1. tetragonal In2 N1 O1 (P4/mmm): r2SCAN net spin moment 0.0 Bohr magnetons per atom
2. Y4ZnS3 (I4/mmm): r2SCAN net spin moment 0.0 Bohr magnetons per atom
3. MgInAlS4 (R3m): r2SCAN net spin moment 0.0 Bohr magnetons per atom
4. Na2BaAgCd2P3 (C2221): r2SCAN net spin moment 0.0 Bohr magnetons per atom
5. orthorhombic B2 K2 S5 (Pnma): HSE06 net spin moment 0.0 Bohr magnetons per atom
6. orthorhombic dicobalt phosphide: r2SCAN net spin moment 0.0 Bohr magnetons per atom
7. trigonal Cd2 Lu1 Na1 Te4 (P-3m1): r2SCAN net spin moment 0.0 Bohr magnetons per atom
8. cubic magnesium polonide (MgPo) (F-43m): r²SCAN+rVV10 net spin moment 0.0 Bohr magnetons per atom